DFT results

Tl₂SnAs₂S₆ (P-3, No. 147); r2SCAN+rVV10; u_rms of S along c at 298 K 0.144 Å; rms displacement of S perpendicular to c at 298 K 0.149 Å
Mg₃Ta₆O₁₁ (P-3m1, No. 164); r2SCAN meta-GGA; u_rms of Mg along c at 298 K 0.063 Å; rms displacement of Mg perpendicular to c at 298 K 0.070 Å; u_rms of Ta along c at 298 K 0.049 Å; rms displacement of Ta perpendicular to c at 298 K 0.048 Å; u_rms of O along c at 298 K 0.067 Å; rms displacement of O perpendicular to c at 298 K 0.068 Å
AgZnScF₆ (P-31c, No. 163); r2SCAN meta-GGA; u_rms of Ag along c at 298 K 0.128 Å; rms displacement of Ag perpendicular to c at 298 K 0.141 Å; u_rms of Zn along c at 298 K 0.152 Å; rms displacement of Zn perpendicular to c at 298 K 0.112 Å; u_rms of Sc along c at 298 K 0.147 Å; rms displacement of Sc perpendicular to c at 298 K 0.109 Å
AgAuTeS₃ (P2₁/m, No. 11); r2SCAN meta-GGA; √⟨u_a²⟩ of Ag at 298 K 0.178 Å; b-axis RMS displacement of Ag at 298 K 0.168 Å; u_rms of Ag along c at 298 K 0.115 Å; √⟨u_a²⟩ of Au at 298 K 0.113 Å; b-axis RMS displacement of Au at 298 K 0.091 Å; u_rms of Au along c at 298 K 0.097 Å